Computed values

## rhombohedral Mg2TiGeO6 (R3), neutral Ge_{i} center, 40-atom simulation cell
r2SCAN meta-GGA results
calculated widest gap near the Fermi level: 1.986 eV
calculated gap between filled and empty levels: 1.817 eV

## orthorhombic ordered W0.5Mo0.5O3 (Pmn21)
GGA-PBE results
remark: doubtful: it includes the strain energy of another functional's geometry
formation energy: -2.02 eV per atom

## HfZr2S6 (P-3m1), neutral Zr-on-Hf antisite, 36-atom cell, from the pure elements
r2SCAN+rVV10 results
remark: doubtful: it includes the strain energy of another functional's geometry
formation energy: 0.07 eV

## monoclinic ZrPtP2F2 (Pm), ultrathin sheet, 1 monolayer
PBE+D3(BJ) results
cleavage energy: 0.34 J/m²

## orthorhombic HfNF (Pmn21)
optB88-vdW results
remark: doubtful
lowest optical phonon at the zone centre (negative if imaginary): -69.54 cm⁻¹

## trigonal VSe2 (P-3m1)
DFT-LDA results
remark: not the ground state
density of states within about 0.2 eV of the Fermi level: 0.791 states/eV per atom
mean Fermi velocity: 3.096 10⁵ m/s
largest spin moment on one atom: 0.000 μB

## Al4P3N, ultrathin sheet
GGA-PBEsol results
remark: doubtful: the cell and its end members may not have kept one structure
energy of mixing from AlN and AlP as such sheets: 103.7 meV/atom

## orthorhombic ordered Ge1.5Si1.5N4 (Imm2), neutral Vac_{Ge} center (4-fold site), 28 atoms per supercell, pure elements as reference
PET-MAD-S 1.6 (machine-learned potential) results
remark: doubtful: the cell, or its vacuum, may be too small for this result
formation energy: 7.98 eV

## monoclinic Li4H3O3Br (P21/m)
GGA-PBEsol results
mean electron effective mass: 0.52 electron masses

## orthorhombic ordered Hf0.5Zr0.25Ti0.25N (Pmmm), C_{N} center (next to 4 Hf and 2 Ti), x_C = 25%
GGA-PBE results
density of states within about 0.4 eV of the Fermi level: 0.311 states/eV per atom

## monoclinic ordered Al0.5In0.25Ga0.25Te0.5Se0.5 (C2)
GGA-PBEsol results
density: 5.246 g/cm³
mean distance to the nearest neighbour: 2.650 Å
lattice constant a: 10.14 Å
lattice constant b: 8.115 Å
lattice constant c: 6.316 Å
β of the conventional cell: 127.5 °

## orthorhombic PdNiGeSi (Pmn21)
SevenNet-0 (machine-learned potential) results
remark: doubtful: it relaxed to a cell whose proportions differ from the given one's by over 8%
lowest optical phonon at the zone centre (negative if imaginary): 72.05 cm⁻¹

## YTeF (P4/nmm), (100) surface, 12.2 Å film
GGA-PBE results
mean distance to the nearest neighbour: 2.545 Å
distance between the film's outermost nuclei: 11.97 Å
shortest distance between two atoms: 2.224 Å

## MgZnO2 (R3m), (11-20) surface, 8.2 Å film
SevenNet-l3i5 (machine-learned potential) results
surface energy: 1.08 J/m²

## Ga2NAs (P3m1), (11-20) surface, 5.4 Å film
r2SCAN meta-GGA results
electron affinity: 4.54 eV

## orthorhombic TiIrO4 (Cmmm), neutral Vac_{Ti} center, 24-atom simulation cell
DFT-LDA results
density of states within about 0.4 eV of the Fermi level: 0.533 states/eV per atom